Calculated properties

| Formula | Space group | System | Method | Remark | Result |
|---|---|---|---|---|---|
| Ga6Al3As5TeSb3 | P3 | far pair | LDA | doubtful: it includes the strain energy of another functional's geometry | interaction energy of the pair (negative for attraction) -0.022 eV |
| rhombohedral Ti6VMoC4 | R3m, rhombohedral | Va(Ti)[0] (site 1 of 2), 24-atom cell, from the pure elements | HSE06 | doubtful: it includes the strain energy of another functional's geometry | formation energy 4.3 eV |